Q: What does r2SCAN+SOC give for the (001) Ru5Y6Mg surface in Immm (14.4 Å thick)?
A: The workfunction is 3.5 eV.

Task: estimate the r²SCAN result for InBPSb in P3m1.
Answer: volume 22 Å³/atom

Task: estimate the r2SCAN+SOC result for ordered Cd0.2Zn0.8Se0.4Te0.6 in R3m.
Answer: orientationally averaged effective hole mass (harmonic average) 0.225 mₑ

Q: What does MACE-MPA-0 (machine-learned potential) give for Te substituting for Se in TaMoS3Se in R3m (1 in 4) (remark: doubtful: it includes the strain energy of another functional's geometry)?
A: The substitutional energy is 0.6 eV.